First-principles data

One H2 molecule in GeS2 glass was studied in PBE0-D3(BJ) on r²SCAN+rVV10 geometries (remark: not checked against measurements; a learned potential made the glass; in some cells the top is approximate, as no saddle converged, or one of the path's saddles is unconfirmed, so the barrier may be too low), where its barrier to permeation (highest point of the easiest path through the glass, relative to the free gas, median over 5 cells) equals 0.16 eV and its barrier to diffusion (highest point of the easiest path through the glass, relative to the lowest site, median over 5 cells) equals 0.31 eV.

The reaction MoCl5 → MoCl4* + Cl* at a full inhibitor layer of tris(dimethylamino)(methyl)silane (bound by SiMe(NMe2)3 → SiC5H15N2* + C2H6N*; 1.3 per nm²), less one molecule per cell, on clean W(110) surface (1.48 nm² surface unit cell) was studied in rev-vdW-DF2//r²SCAN+rVV10 (remark: not checked against measurements; other bonds change too), where its reaction energy (from the separated reactants to the adsorbed products) equals -6.56 eV.